Calculated properties

compound; system; functional; remark; stable charge state at the VBM of Si0.75Ge0.25 [e]; stable charge state for the Fermi level at the Si0.75Ge0.25 conduction band minimum [e]
F-decorated V_O near the interface of SiO2 on Si0.75Ge0.25(001) strained to match Si; 0.3 Å into the Si0.75Ge0.25 from interface 1; TASK; "one site in one model; shallow levels aren't counted"; 1; -1